HSE06 hybrid DFT run on monoclinic HfO₂, Ba_{Hf}, net magnetization 0 μB (q = 0), 1 μB (q = -1) (remark: one charge is never the lowest (negative U); from an extrapolated curve; such barriers missed their lab check, and real ones can be far lower) finished: non-radiative electron-capture barrier by Marcus theory, starting from charge state 0 = 0.06 eV
r2SCAN meta-GGA run on low-density a-InGaZnO₄ (ρ = 5.24 g/cm³), O atom (bonded to 2 In, 1 Ga and 1 Zn; 2.97 Å from the defect) at an O vacancy holding two H (charge +2; as one H on metal and a hydroxyl; the missing O was bonded to 2 In and 1 Ga; nearest metals Ga at 1.8 Å, In at 2.3 Å, In at 2.4 Å, Ga at 3.2 Å and In at 3.4 Å) (remark: not checked against measurements; a learned potential made the glass; without the cell's charged background, about 0.2 eV higher per unit of positive charge; with the core hole its sign may differ) finished: initial-state O 1s core-level binding energy shift relative to the O average in the defect-free film = 0.61 eV, initial-state contribution to the O 1s binding energy shift, referenced to the same atom with no defect present = 0.09 eV
PBEsol ΔSCF on r2SCAN+rVV10 geometries run on (2×1)-reconstructed Si(100) surface with each dimer atom capped by one F, Cl atom (bonded to Si of the surface; one of 2 alike) of reacted Cl2 (split into 2 × Cl (on Si)), coverage = 0.85/nm2 (remark: other products may be lower) finished: BE(Cl 2p3/2) relative to E_vac of the surface prior to adsorption (single-line experimental calibration) = 205.35 eV
ωB97X-D3(BJ) run on gaseous RuI(CO)3⁺, singlet, cation of: tricarbonyliodoruthenium finished: zero-point vibrational energy (ZPVE) = 0.727 eV, lowest normal-mode frequency (harmonic) = 38 cm^-1, highest harmonic vibrational frequency = 2290 cm^-1
r2SCAN+rVV10 run on a-SiO₂ with an OH site density of 4.1 sites/nm², reaction Mo(CO)6 → Mo(CO)5* + CO at a full inhibitor layer of (dimethylamino)trimethylsilane (bound by SiMe3(NMe2) + H* → SiC3H9* + C2H7N; 2.8 per nm²), less one molecule per cell,, supercell area of 1.45 nm² (remark: not checked against measurements; one patch of a glass that a learned potential made; the slab has a lower form) finished: energy of the transition state with respect to the separated reactants = 0.80 eV, activation barrier relative to the adsorbed state = 1.40 eV, shift of the transition-state energy by the inhibitor, inhibited less uninhibited surface, each at its best site = 0.43 eV, ΔE, separated reactants → adsorbed products = 0.53 eV, reaction energy to the fully separated products, referenced to the separated reactants = 0.72 eV
r2SCAN meta-GGA run on CsCl-type RuAl(110) / about 10 Å of melt-quenched W2C / CsCl-type RuAl(110) junction, lowest-energy of 3 small samples, layers listed bottom to top, close-packed rows parallel (remark: a learned potential made the glass) finished: areal net Bader charge density of the lower RuAl slab = 1.1 e/nm², Q_Bader/A of the W₂C = -2.5 e/nm², upper-RuAl net Bader charge per unit area = 1.4 e/nm²
optB88-vdW//rev-vdW-DF2 run on CCHCHCCHC* dissociation into CCHCHC* and CHC* on Ru(0001) (remark: the same calculation in rev-vdW-DF2 missed its lab check) finished: ETS − EIS, with the adsorbed reactant as initial state = 1.16 eV
r2SCAN+rVV10 run on monoclinic P21/c ZrO₂ doped with 6.25% Ti on the cation sites, 0 GPa, Zr₃₀Ti₂O₆₄ quasirandom supercell, single configuration finished: mass density ρ = 5.766 g/cm3, effective polar phonon frequency = 342 cm^-1
optB88-vdW//rev-vdW-DF2 run on MoCl₅ on Cl-precovered Mo(110) (5.3 Cl/nm²), A = 1.12 nm² (remark: the same calculation in rev-vdW-DF2 missed its lab check on clean surfaces; the layer rearranges into a higher form than its reference, and a lower one may exist; it may split as it lands) finished: Ead (negative = bound) = -4.45 eV
transition-state theory on r2SCAN on r2SCAN+rVV10 geometries run on FSG (SiOF) with 7 at.% F (modeled as Si₃₆F₈O₆₈), one NO molecule (remark: not checked against measurements; the glass is a bond-switching model; the search can miss sites where the gas takes an electron or reacts; uncertain by an order of magnitude or more; a real film may be far more permeable; in some cells a lower path may be missing) finished: dilute-gas permeability at 25 °C (log10 of the value in mol/(m s Pa), median of 5 cells) = -25.6, dilute-gas permeability at 200 °C (log10 of the value in mol/(m s Pa), median of 5 cells) = -21.7, dilute-gas permeability at 400 °C (log10 of the value in mol/(m s Pa), median of 5 cells) = -19.7, dilute-gas permeability at 900 °C (log10 of the value in mol/(m s Pa), median of 5 cells) = -17.5
LC-ωPBE-D3(BJ)/SMD//B3LYP-D4 run on two-HF pathway for Hf–O cleavage in the Hf(OH)₃-OHf(OH)₃ model of HfO₂ in aqueous solution, 3 more waters included explicitly, 1 mol dm⁻³ etchant with its components already associated, metal first takes up the new ligand (remark: this method missed its lab check; the change with temperature is unreliable; the metal has fewer neighbors than in many solids, so may react far more easily than its film; the metal may hold too few waters; ωB97M-V's barriers on metals are below measured ones; forms with a further bridge, which can be much lower, were left out) finished: log10 of the reaction rate per bond in 1/s from the Eyring equation at 80 °C with the preassociated etchant complex at 1 M = 3.8
ωB97M-V//r2SCAN+rVV10 run on hydroxylated α-Al₂O₃(0001) surface (15.3 bridging OH/nm²), etch step *Al + *OH + HF(g) + NH3(g) → *Al-F + H2O(g) + NH3(g) (HF turning OH into H2O, with NH3 as the proton's relay), cell area 1.37 nm² (remark: not checked against measurements; a better way to the gas may need less; a lower path may exist; a surface atom is also pulled from its site) finished: overall activation energy with desorption included, taken as the largest climb from any state to a later one = 2.89 eV